DFT results

Task: estimate the r2SCAN result for triclinic ordered LiIn$_{0.5}$Al$_{0.5}$STe$_{0.5}$Se$_{0.5}$ (P1).
Answer: mean electron effective mass 0.37 electron masses